Sn in Al at 800 K by r²SCAN => free energy of segregation to grain boundaries -0.697 eV, segregation energy at the deepest site -0.892 eV, volume added per dissolved atom 11.1 Å³
Ag(H) alloy at 400 K by r²SCAN => free energy of segregation to grain boundaries -0.00400 eV, segregation energy at the deepest site -0.237 eV, volume added per dissolved atom 3.13 Å³
Zr in Cu at 550 K by r²SCAN => free energy of segregation to grain boundaries -1.05 eV, segregation energy at the deepest site -1.22 eV, volume added per dissolved atom 11.8 Å³
Ni(Zr) alloy at 450 K by r²SCAN => free energy of segregation to grain boundaries -1.12 eV, segregation energy at the deepest site -1.24 eV, volume added per dissolved atom 9.91 Å³
Cu(Au) alloy at 500 K by r²SCAN => free energy of segregation to grain boundaries -0.330 eV, segregation energy at the deepest site -0.631 eV, volume added per dissolved atom 7.04 Å³
Cu(Os) alloy at 400 K by r²SCAN => free energy of segregation to grain boundaries -0.171 eV, segregation energy at the deepest site -0.255 eV, volume added per dissolved atom 3.76 Å³
Cu(H) alloy at 550 K by r²SCAN => free energy of segregation to grain boundaries -0.215 eV, segregation energy at the deepest site -0.298 eV, volume added per dissolved atom 2.89 Å³
Cu(Ag) alloy at 650 K by r²SCAN => free energy of segregation to grain boundaries -0.363 eV, segregation energy at the deepest site -0.613 eV, volume added per dissolved atom 6.21 Å³